At the transition-state theory on rev-vdW-DF2//r2SCAN+rVV10 level, the etch step (*O)2(*SiH)SiF + HF(g) → (*O)2SiF2 + *SiH2 (HF breaking the Si-Si dimer bond; O inserted in two of its back bonds) on Si(100)-(2×1), with one H on each dimer atom (1.18 nm² cell) (remark: r2SCAN+rVV10 missed its lab check on barriers) shows a log10 of the rate per vacant site in s⁻¹ for barrier crossing from the gas phase, 1 Torr and 25 °C of -17.1, a log10 of the rate per vacant site in s⁻¹ for barrier crossing from the gas phase, 1 Torr and 250 °C of -8.5, a log10 of the rate per vacant site in s⁻¹ for barrier crossing from the gas phase, 1 Torr and 600 °C of -3.8, a log10 of the rate constant (s⁻¹) from the adsorbed state at 25 °C of -11.3 and a log10 of the rate constant (s⁻¹) from the adsorbed state at 250 °C of -1.4. According to transition-state theory on rev-vdW-DF2//r2SCAN+rVV10, the reaction O-H* + MoF6 → O-MoF5* + HF on model SiOCH: methylated a-SiO2, 2.8 Si-CH3 nm⁻², 1.4 OH nm⁻² (in-plane cell area 1.45 nm², pressure of the gas 10 Pa) (remark: this method missed its lab check on sticking probabilities; one patch of a glass that a learned potential made; the slab may have a lower form) has an Arrhenius Ea of the reaction from the adsorbed state at 250 °C of 0.81 eV, a log10[k(250 °C)/s⁻¹] for the adsorbed precursor state reacting of 3.2, a log10(k_rev/s⁻¹) at 250 °C of 3.4 and a base-10 logarithm of the reactive sticking coefficient, 250 °C of -9.6. According to HISS, F interstitial defect in a low-density amorphous InGaZnO4 network (4.75 g cm⁻³) (site where it relaxes to a fluoride ion in charge state -1, F coordinated to two In atoms at 2.16 and 2.24 Å, EF at the CBM, relative to ½F2) (remark: a learned potential made the glass; not checked against measurements; one site in one model) has a defect formation energy, q = -1 of -3.90 eV. According to DFT (r2SCAN), rhombohedral lithium niobate (R3c) (structure type LiNbO3, compressive load ∥ [2-1-10], other σij = 0) has a compressive Cauchy stress at a compressive strain of 12% of 20.1 GPa, a compressive Cauchy stress at a compressive strain of 14% of 21.2 GPa and a compressive Cauchy stress at a compressive strain of 16% of 20.4 GPa. According to hybrid DFT (HSE06), an O atom (bonded to 2 Ga at 1.94 to 2.15 Å, 1 Zn at 1.98 Å and 1 In at 2.21 Å; 2.3 Å from the defect's centre; 4.7 Å into the amorphous InGa3Zn2O8 from the interface) at an O vacancy (charge +2; 4.1 Å into the amorphous InGa3Zn2O8 from the interface) in a stack of a-HfO2/a-InGa3Zn2O8 stack (remark: one small model of the interface; includes a wider rearrangement of the stack; atoms move off their sites) has a ground-state intrinsic atomic orbital (IAO) charge on the oxygen atom of -0.89 e. According to hybrid DFT (HSE06), a Cu substitutional on Al (Cu_Al) in corundum (alumina) (charge -1, spin 1/2, about C1 symmetry, nucleus: Al with 6 O at 1.84 to 2.00 Å, 2.77 Å from the atom with the most spin) (remark: the isotropic part lacks core polarization) has a principal ²⁷Al hyperfine coupling of smallest magnitude of -1.13 MHz, a ²⁷Al principal hyperfine constant Aii (middle in magnitude) of -3.45 MHz and a principal ²⁷Al hyperfine coupling of largest magnitude of -3.67 MHz. At the B3LYP-D4/C-PCM level, the second intermediate in the aqueous cleavage of the Si-O bond of Si(OSiH3)2F-OSiH3 (a cluster model of SiO2) by water (helped by H2SO4) (3 further explicit waters, etchant at 1 mol/L, its parts already together, associative path; at this point: adduct) shows a length of the Si–O bond to the leaving group of 1.946 Å. At the DFT (r2SCAN) level, an H atom (of a hydroxyl; nearest O at 1.012 and 1.53 Å; its O has Zn at 1.98 Å (which has 4 O), In at 2.17 Å (4 O), In at 2.21 Å (6 O)) at interstitial H (charge -1; as a hydroxyl; nearest metals Zn at 2.4 Å, Ga at 2.5 Å, In at 2.7 Å, In at 2.7 Å and In at 2.7 Å) in a-In–Ga–Zn–O with cation ratio In:Ga:Zn = 2:1:3 (remark: such values missed their lab check, which had only other elements; a learned potential made the glass; metals trap two of the electrons, and in HSE06 such forms are almost never as stable as charge +1; includes a lasting rearrangement of the glass) shows a C_Q(²H) of 0.162 MHz and a quadrupolar asymmetry parameter ηQ of 0.04. According to r2SCAN+rVV10, Ir on Cu(111) in pseudomorphic registry (remark: this method missed its lab check on wetting) has a ΔEf (ML 1) per atom vs. unstrained bulk metal, negative for wetting of 0.51 eV, an energy per unit area to cover the bare substrate with one monolayer taken from the bulk metal of 1.48 J/m², a cohesive energy per atom of the first monolayer on the substrate, including film–substrate bonding, vs. free atoms (positive = bound) of 7.07 eV and a burial energy per atom of the first monolayer, below the substrate's top layer of 0.09 eV. At the r2SCAN+rVV10//rev-vdW-DF2 level, Al(C2H5)Br2 adsorbed on Al-terminated γ-TiAl(110) (remark: the same calculation in rev-vdW-DF2 missed its lab check on binding energies; the slab's lower magnetic state isn't used) shows a Gibbs adsorption energy within the harmonic approximation at 200 °C and 10 Pa of -0.61 eV, a Gibbs adsorption energy within the harmonic approximation at 300 °C and 10 Pa of -0.34 eV and a Gibbs adsorption energy within the harmonic approximation at 400 °C and 10 Pa of -0.06 eV. According to DFT (r2SCAN), an O atom (bonded to 1 In and 3 Zn; 2.46 Å from the defect) at an O vacancy holding two H (charge +2; as one H on metal and a hydroxyl; the missing O was bonded to 1 In, 2 Ga and 1 Zn; nearest metals Ga at 1.7 Å, Ga at 2.2 Å, In at 2.4 Å, Zn at 2.5 Å and Zn at 3.6 Å) in a-In–Ga–Zn–O with cation ratio In:Ga:Zn = 1:2:1 (remark: not checked against measurements; a learned potential made the glass; without the cell's charged background, about 0.2 eV higher per unit of positive charge; with the core hole its sign may differ) has an initial-state oxygen 1s core-electron binding energy minus its mean value in the film without defects of 0.13 eV and a change in the atom's initial-state O 1s binding energy on introducing the defect of 0.24 eV. According to RPBE//rev-vdW-DF2, atomic Mo adlayer on Si-terminated Mo3Si(110) (in-plane cell area 1.35 nm²) (remark: not checked against measurements; lies above a mixture of thinner and denser layers in rev-vdW-DF2) has an E_form per adsorbate (mean, 14.8 nm⁻², μ_Mo = bulk Mo) of 0.44 eV.